Formula & Symmetry & System & Method & Remark & Result & experiment \\
\hline
CoCuPt$_{8}$ & Cmmm, orthorhombic & - & WC & - & magnetic moment per atom 0.3 Bohr magnetons per atom & - \\
Sc$_{3}$RhIn$_{3}$Si$_{2}$ & P-62m, hexagonal & - & HSE & doubtful & N(E) within ~0.2 eV of E$_{F}$ 0.236 states/eV per atom & - \\
chalcopyrite silver indium ditelluride & - & -2.4% biaxial strain parallel to (100) & GGA-PBEsol & - & lowest Γ-point phonon frequency excluding acoustic modes (imaginary reported as negative) 26.94 cm⁻¹ & - \\
Ga$_{7}$N$_{2}$P$_{5}$ & R3m, rhombohedral & - & GGA-PBEsol & - & bulk modulus B 97 GPa & - \\
monoclinic RbAsS2 & Cc & - & SCAN+rVV10 & - & atomic volume 31 Å3/atom & - \\
Al3As2Sb & Imm2 & - & GGA-PBEsol & doubtful & hole effective mass (harmonic mean over directions) 0.216 m_0 & - \\
η-trimanganese dinitride & - & -2.4% strain along [001], no Poisson relaxation & PET-OMat-S (machine-learned potential) & - & maximum zone-centre phonon frequency ω$_{max}$ of the modelled cell 594.3 cm⁻¹ & - \\
BaInN & P4/nmm & - & r2SCAN+rVV10 & - & atomic volume 23 Å3/atom & - \\
Hf4N & Pm-3m & -1.5% uniaxial strain along [001] & SCAN+rVV10 & - & N(E) within ~0.2 eV of E$_{F}$ 0.815 states/eV per atom; strain energy per atom 2.000 meV per atom; uniaxial tensile stress (negative in compression) -3.143 GPa & - \\
CaMg$_{2}$Au$_{3}$ & P4/mmm, tetragonal & - & r2SCAN+SOC & - & calculated E$_{gap}$ 0.0 eV & - \\
Sb$_{3}$Se$_{2}$ & R-3m, rhombohedral & - & LDA & - & atomic volume 26 Å3/atom & - \\
titanium(IV) oxide(B) & - & - & mBJ & - & calculated lowest direct band-gap energy E$_{dir}$ 3.911 eV & TiO2 (anatase, I41/amd): smallest direct gap = 3.5 eV \\